Calculated properties

## a shorted capacitor of polar (Pca21) Hf0.5Zr0.5O2 (001) between O-ended IrO2(100) electrodes, 8 cation planes thick, ordered alloy, rutile IrO2 strained to fit the film, abrupt single-domain model, polarization counted from cubic fluorite, with 1/2 N added for each outermost cation at its top interface, polarized toward the top interface, planes counted from the interface that the polarization points away from
r2SCAN+rVV10 results
remark: not checked against measurements
mean cation Bader charge in cation plane 1: 2.66 e
mean cation Bader charge in cation plane 2: 2.67 e
mean cation Bader charge in cation plane 3: 2.67 e
mean cation Bader charge in cation plane 4: 2.67 e
mean cation Bader charge in cation plane 5: 2.67 e
mean cation Bader charge in cation plane 6: 2.67 e

## gaseous BF2(OH), name: difluoro(hydroxy)borane
G0W0@ωB97X-D3(BJ)//ωB97X-D3(BJ) results
remark: not checked against measurements
binding energy of occupied level 9 (counted from the highest, with levels of like energy grouped): 20.9 eV
binding energy of occupied level 10 (counted from the highest, with levels of like energy grouped): 33.5 eV
binding energy of occupied level 11 (counted from the highest, with levels of like energy grouped): 38.1 eV
binding energy of occupied level 12 (counted from the highest, with levels of like energy grouped): 38.9 eV

## a free-standing (101) film of 6 cation layers cut from tetragonal (P42/nmc) Hf0.5Zr0.5O2, indexed on a 3.6 × 3.6 × 5.2 Å cell, Hf and Zr in alternate planes, bare, doped with 1 Be for Hf and 1 O vacancy per 45 Å² cell, dopants in the second cation layer
LDA on r2SCAN+rVV10 geometries results
remark: not checked against measurements; the doped film is only metastable
solution energy (taking up wurtzite BeO and giving off monoclinic HfO2): 1.514 eV per Be
change on doping in the vacuum-level step (face near the dopants minus far face): -0.82 eV

## hydroxylated monoclinic HfO2(001), with 7.6 bridging OH per nm², ordered monolayer of the silanetriol C10H7F17O3Si (O-H* + R-Si(OH)3 → O-Si(OH)2R* + H2O, R = 1H,1H,2H,2H-perfluorodecyl)
r2SCAN+rVV10 on rev-vdW-DF2 geometries results
remark: not checked against measurements; the silanes aren't cross-linked; a small difference, which magnifies errors
reaction energy per added molecule (on going from 2.53 to 3.79 per nm², negative if favourable): -2.6 eV

## amorphous In-Ga oxide (In:Ga = 1:2), H atom (neighbours Ga at 1.59 Å (which has 3 O), Ga at 2.00 Å (4 O); nearest O at 2.52 and 2.55 Å) at an O vacancy holding one H (charge -1; as H on metal; the missing O was bonded to 3 Ga; nearest metals Ga at 1.6 Å, Ga at 2.1 Å, Ga at 2.9 Å, In at 3.1 Å and In at 3.4 Å)
LAK on r2SCAN geometries results
remark: such values missed their lab check, which had only other elements; a learned potential made the glass; metals trap two of the electrons, and in HSE06 such forms are almost never as stable as charge +1; includes a lasting rearrangement of the glass
quadrupole coupling C_Q of ²H: 0.088 MHz
field-gradient asymmetry η: 0.11

## tin dioxide [P42/mnm], rutile-type structure, in shear on (010) along [001], other stresses relaxed
r2SCAN results
strain energy (at 1.4% shear strain): 0.7 meV/atom
strain energy (at 3.5% shear strain): 4.6 meV/atom
strain energy (at 7% shear strain): 18.2 meV/atom
strain energy (at 10.5% shear strain): 40.4 meV/atom
strain energy (at 14% shear strain): 70.5 meV/atom
strain energy (at 17.5% shear strain): 107.7 meV/atom

## amorphous In-Ga-Zn oxide (In:Ga:Zn = 3:2:1), O atom (neighbours Ga at 1.87 Å (which has 4 O), In at 2.08 Å (5 O), Zn at 2.08 Å (5 O), In at 2.20 Å (6 O)), defect-free, quenched sample 8
r2SCAN ΔSCF results
remark: not checked against measurements; a learned potential made the glass
core-level O 1s binding-energy shift (relative to its element's mean in the defect-free film): 0.58 eV

## (111) face of TiN with NH filling all positions of the missing next nitrogen layer, surface Ti atom (bonded to 3 N, and to N of the adsorbate; 0.7 Å above the adsorbate-free surface's top heavy atom) beside intact adsorbed NH2, coverage 1.08 per nm²
PBEsol ΔSCF on r2SCAN+rVV10 geometries results
remark: its lab check passed, but had no case like this; an idealized termination; at best metastable, as a reacted form is lower; a bond of the surface opens
core-level Ti 2p3/2 binding-energy shift (relative to the substrate's own line): 0.65 eV

## unsaturated bond on a Si atom bonded to three O atoms, close to the interface of SiO2 on Si0.75Ge0.25(001) strained to match Si, 3.6 Å into the amorphous SiO2 from interface 2, total charge 0, reaction: Si-H + NH3 → Si-NH2 + H2
HISS + transition-state theory with a kT/h prefactor results
remark: one path at one site in one model; an end point may not be fully relaxed; the reactants have a lower arrangement; not checked against measurements
log10 of the zero-point-corrected forward rate per second (at 125 °C): -4.7
log10 of the zero-point-corrected forward rate per second (at 400 °C): 2.7

## In-Ga-Zn oxide (amorphous, 10:1:1 metal atomic ratio), Zn atom (bonded to 4 O; 3.68 Å from the defect) at an O vacancy (charge 0; the missing O was bonded to 3 In and 1 Zn; nearest metals In at 2.1 Å, In at 2.1 Å, Zn at 2.6 Å, In at 2.9 Å and Zn at 3.7 Å)
r2SCAN results
remark: not checked against measurements; a learned potential made the glass; with the core hole its sign may differ
initial-state Zn 1s binding-energy shift (relative to its element's mean in the defect-free film): 0.23 eV
initial-state Zn 1s binding-energy shift (relative to the same atom without the defect): -0.09 eV

## zircon (ZrSiO4), P(Si) defect, charge -1, atom: P with 3 O at 1.56 to 1.59 Å and 1 Si at 2.32 Å, part of the defect
PBEsol ΔSCF on r2SCAN geometries results
remark: such values missed their lab check, which had only other elements
core-level P 2p binding-energy shift (relative to P on Si's site at charge +1): -2.45 eV

## β-Si3N4(0001) with 6.0 × 10¹⁴ NH2/cm² and 6.0 × 10¹⁴ NH/cm², etch step (*N)2HfF2 + HF(g) + H2O(g) → (*N)HfF3 + *NH + H2O(g) (HF breaking the Hf-N back bond, with H2O as the proton's relay; once the site has reacted with 1 HF; Hf in place of the reacting Si atom; the site also has a dative bond to *NH; the site also has a dative bond to *NH2), 1.50 nm² cell
rev-vdW-DF2//r2SCAN+rVV10 results
remark: not checked against measurements; a proton is already shared or passed in the adsorbed state
co-adsorption energy of both molecules before reaction (negative if bound): -1.49 eV